Calculated properties

monoclinic HfTi₃O₈ (space group Cm) was studied in DFT (PBE) (remark: doubtful: it includes the strain energy of another functional's geometry), where its heat of formation equals -3.10 eV per atom. Sb2VMoO8 (space group Pc) was studied in PBE+U, where its length of lattice vector a equals 4.827 Å, its b-axis length equals 5.567 Å, its cell parameter along the c axis equals 12.27 Å and its interaxial angle β in the conventional cell equals 109.0 degrees. Experiment gives SiO2 (P41212) a formation enthalpy of -909 kJ/mol, or -3.14 eV/atom (α-cristobalite, 298 K). alpha-cristobalite SiO2 (space group P41212) was studied in r2SCAN+rVV10 (remark: doubtful: it includes the strain energy of another functional's geometry), where its heat of formation equals -3.06 eV per atom. monoclinic Cs₂Bi₂Cr₂O₇ (space group C2/m) was studied in DFT (r2SCAN), where its largest local spin magnetic moment μ_spin equals 2.660 μ_B. WSTe (space group P63mc) was studied in GW (G0W0@PBE), where its calculated Eg^dir equals 1.841 eV. Within DFT (PBE), FePt2Mn (space group Pmmm) (remark: not the ground state) is found to have a density of states N(E) averaged over approximately EF ± 0.2 eV of 0.925 states/eV per atom, an average Fermi velocity of 3.448 10⁵ m/s, a spin polarization around the Fermi energy of -20.72 % and a largest local spin magnetic moment μ_spin of 3.476 μ_B. cubic ScPtAgGa (space group F-43m) was studied in DFT (PBEsol), where its density of states N(E) averaged over approximately EF ± 0.2 eV equals 0.388 states/eV per atom and its average Fermi velocity equals 6.122 10⁵ m/s. tetragonal Ca₂CoGe₂O₇ (space group P-42₁m) was studied in DFT (r2SCAN), where its net magnetization equals 0.00 μB per atom. Si4CGe3 (space group Amm2) (+1.6% uniaxial strain along [010]) was studied in GFN1-xTB (tight binding), where its atomic volume equals 19.8 Å³/atom. In the lab, unstrained ZrO2 (tetragonal, P42/nmc) shows a band gap of 5.8 eV. Within DFT (PBEsol), ZrO2 (space group P42/nmc) (-2.4% biaxial strain in the (001) plane) is found to have a calculated E_gap of 4.12 eV. Within hybrid DFT (HSE06), a sheet of ReNbS₂Te₂ (biaxially strained in plane by +2.4%) (remark: doubtful) is found to have a conduction band minimum below the vacuum level of 3.67 eV. tetragonal Pb₂GaSbO₆ (space group P4/mmm) was studied in DFT-LDA, where its atomic volume equals 12.4 Å³/atom. Within PET-OMat-S (machine-learned potential), GeHf5N8 (space group R-3m) (remark: without LO-TO splitting) is found to have a top zone-centre optical mode of 808 cm^-1. Within DFT (r2SCAN), YSc2N3 (space group P-3m1) (-2% uniaxial strain along [0001]) is found to have a calculated E_gap of 0.25 eV. rhombohedral TiBiMn₂O₆ (space group R3) was studied in SevenNet-0 (machine-learned potential), where its min. optical phonon freq. at Γ (imag. as negative) equals -174.6 cm^-1. trigonal CoMg₂ (space group P-3m1) was studied in DFT (PBE), where its density equals 3.476 g/cm³, its average nearest-neighbour interatomic distance equals 2.657 Å, its length of lattice vector a equals 2.946 Å, its cell parameter along the c axis equals 6.837 Å and its avg. NN distance at the Mg site (3 neighbors) equals 2.657 Å.